First-principles data

the aqueous protolytic equilibrium [Hf(C2H5NO2)(OH)2(H2O)3]²⁺ ⇄ [Hf(C2H4NO2)(OH)2(H2O)3]⁺ + H⁺ (ligand, in any protonation state: glycinate) was studied in PBE0-D3(BJ)/SMD//B3LYP-D4 with no outer waters and a literature proton hydration energy (remark: the same calculation in ωB97M-V/SMD missed its lab check; the method's mean absolute error on like measurements is 4.1 log units), where its pKa at 25 °C equals 1.2.
Within rev-vdW-DF2, solid Cr(C10H9)2 (C10H9 has SMILES Cc1cc2cccc[c-]2c1) (molecular crystal, space group P21/c, 2 formula units per primitive cell) (remark: this method missed its lab check on differences between like compounds; this functional's sublimation energies depend on the pseudopotentials) is found to have a static sublimation energy (no vibrations) of 120.9 kJ/mol, a sublimation enthalpy at 298 K of 116.0 kJ/mol, an energy to separate the crystal into unrelaxed molecules of 122.8 kJ/mol and an energy change of a free molecule on relaxing from its shape in the crystal of -1.9 kJ/mol.